Crystal & Case & Theory & Remark & Result \\
\hline
self-trapped holes (a peroxide at charge +2) in amorphous In-Ga-Zn oxide (In:Ga:Zn = 2:1:2) & on atoms within a few Å of an O site at the top of the valence band, originally bonded to Zn at 1.91 Å, Zn at 1.95 Å, In at 2.04 Å, Zn at 2.22 Å, Fermi level at the conduction band minimum, against the perfect film & DD-PBE0 & a learned potential made the glass; not checked against measurements, and a related check on crystals missed; one site in one model & charged-state formation energy (q = +2) 4.24 eV \\
clean ruthenium (0001) surface & reaction Hf(NMe2)4 → C8H23HfN4* + H* (by C-H scission; Hf(NMe2)4 = tetrakis(dimethylamido)hafnium) at a full inhibitor layer of acetylacetone (enol) (bound by Hacac → C5H7O2* + ½ H2; 2.5 per nm²), 1.57 nm² supercell & r²SCAN+rVV10 & the inhibitors move aside, over an unknown barrier & q$_{Bader}$ of the reacting C atom at the transition state 0.57 e; q$_{Bader}$ of the reacting H atom at the transition state -0.17 e \\
elementary step CH$_{3}$CH$_{2}$CH$_{3}$* + * → CH$_{3}$CH$_{2}$CH$_{2}$* + H* on NiSi$_{2}$(111) with Si termination & - & harmonic transition-state theory on rev-vdW-DF2 & this method missed its lab check on barriers & log₁₀ of the forward rate constant k$_{f}$ (s⁻¹) at 200 °C -3.2; log₁₀ of the forward rate constant k$_{f}$ (s⁻¹) at 300 °C -0.6; log₁₀ of the forward rate constant k$_{f}$ (s⁻¹) at 400 °C 1.3; log10 of the reverse rate constant in s⁻¹ at 300 °C, per site at unit coverages -3.5; base-10 logarithm of the reactive sticking coefficient at 300 °C -13.5 \\
interstitial H in a stack of monoclinic HfO2(010) between Pt(111) electrodes & 3.8 Å inside the electrode from interface 1, 9.4×10¹³ per cm² & DFT-HSE06 & one site in one model; only metastable here; run without spin & QTAIM atomic charge of H 0.00 e \\